Within r²SCAN, GaCo₄Fe₇ (space group P-1) is found to have a nearest-neighbour bond length d(Fe–Co) of 2.41 Å, a nearest-neighbour Fe–Fe distance of 2.44 Å and a nearest-neighbour bond length d(Fe–Ga) of 2.48 Å.

Within r²SCAN, AuPtPd₂Sc₄ (space group R-3m) is found to have a nearest-neighbour bond length d(Sc–Pd) of 2.80 Å, a nearest-neighbour bond length d(Sc–Pt) of 2.82 Å and a nearest-neighbour bond length d(Sc–Au) of 2.89 Å.

C5H4INO (space group P21/c) was studied in r2SCAN+rVV10, where its nearest-neighbour bond length d(H–N) equals 1.03 Å, its nearest-neighbour bond length d(C–H) equals 1.08 Å, its nearest-neighbour bond length d(C–O) equals 1.24 Å, its nearest-neighbour bond length d(C–N) equals 1.34 Å, its nearest-neighbour C–C distance equals 1.40 Å and its nearest-neighbour bond length d(C–I) equals 2.08 Å.

FeSn₂C₆N₆ (space group P-3) was studied in r2SCAN+rVV10, where its nearest-neighbour bond length d(C–N) equals 1.17 Å, its nearest-neighbour bond length d(Fe–C) equals 1.87 Å and its nearest-neighbour bond length d(Sn–N) equals 2.23 Å.

La2Pd12As7 (space group P-3) was studied in r²SCAN, where its nearest-neighbour bond length d(Pd–As) equals 2.47 Å and its nearest-neighbour bond length d(La–As) equals 3.21 Å.

Within r²SCAN, FeRh₂Sb (space group I4/mmm) is found to have a nearest-neighbour bond length d(Rh–Fe) of 2.72 Å and a nearest-neighbour bond length d(Rh–Sb) of 2.72 Å.

La₂Y₂CBi₂ (space group I4/mmm) was studied in r2SCAN+rVV10, where its nearest-neighbour bond length d(Y–C) equals 2.43 Å, its nearest-neighbour bond length d(La–C) equals 2.70 Å and its nearest-neighbour bond length d(Y–Bi) equals 3.33 Å.

Mn₅O₈ (space group C2/m) was studied in r2SCAN+U, where its nearest-neighbour bond length d(Mn–O) equals 1.85 Å.

PuBa₃Sb₂O₉ (space group P-3m1) was studied in r²SCAN, where its nearest-neighbour bond length d(Sb–O) equals 2.05 Å, its nearest-neighbour bond length d(Pu–O) equals 2.24 Å and its nearest-neighbour bond length d(Ba–O) equals 2.96 Å.

Within r²SCAN, AlAu₂Ca₈ (space group C2/m) is found to have a nearest-neighbour bond length d(Ca–Au) of 3.04 Å and a nearest-neighbour bond length d(Ca–Al) of 3.28 Å.

Rh₁₃Mn₃ (space group Amm2) was studied in r²SCAN, where its nearest-neighbour bond length d(Mn–Rh) equals 2.67 Å and its nearest-neighbour Rh–Rh distance equals 2.67 Å.

Ti₂CaTeO₈ (space group C2/m) was studied in r²SCAN, where its nearest-neighbour bond length d(Ti–O) equals 1.77 Å, its nearest-neighbour bond length d(Te–O) equals 1.91 Å and its nearest-neighbour bond length d(Ca–O) equals 2.28 Å.